ZrTi2PtO [I4/mcm] by HISS => calculated VBM–CBM gap 0.0 eV
orthorhombic Ag$_{2}$Co$_{3}$PtSc$_{2}$ [Fmmm, #69] by DFT (PBEsol) => calculated VBM–CBM gap 0.0 eV
hexagonal HfMoSi [P$\bar{6}$2m, #189], lattice fixed to that of TaMoSi by AM05 => calculated VBM–CBM gap 0.0 eV
monoclinic Cd$_{2}$HgSe$_{4}$Zn [Cm, #8], (001) plane strained biaxially by +0.8% by TASK => calculated VBM–CBM gap 1.4 eV